Computed values

When YLi₂NaP₂ in P3̄m1, #164 is calculated with r²SCAN, the mean electron effective mass is 0.47 electron masses.
We ran rVV10 on C₁₃H₆F₄O₄Se in P2₁2₁2₁, #19 (remark: doubtful) and found that its lattice constant a is 6.225 Å.
When CdNiPt₄ in P4/mmm, #123 is calculated with MACE-MPA-0 (machine-learned potential), the bulk modulus is 201 GPa.
When CoFe3Ni4 in P4/mmm (+4.5% shear strain between [100] and [001]) is calculated with PET-OMat-S (machine-learned potential), the energy relative to the unstrained cell is 8.600 meV/atom and the shear stress is 5.531 GPa.
When CdCu₂SiS₄ in Aem2, #39 is calculated with HSE06 (remark: doubtful: it includes the strain energy of another functional's geometry), the formation energy is -0.50 eV per atom.
When Ta2Ru in C2/m (-1.2% uniaxial strain along [100]) is calculated with r²SCAN, the longest distance from Ru to its first shell of neighbours is 3.294 Å and the mean transverse strain is 0.375 %.
When C₉H₅N in P1̄, #2 (+1.5% biaxial strain in (001), no Poisson relaxation) is calculated with PET-OMAD-S+D3(BJ) (machine-learned potential), the energy relative to the unstrained cell is 0.226 meV/atom and the mean in-plane stress, positive in tension is 0.200 GPa.
When SnAg₂SiTe₄ in P1, #1 (uniaxial strain ∥ [010]: +1.5%) is calculated with PBEsol, the energy relative to the unstrained cell is 0.382 meV/atom and the uniaxial stress, positive in tension is 0.273 GPa.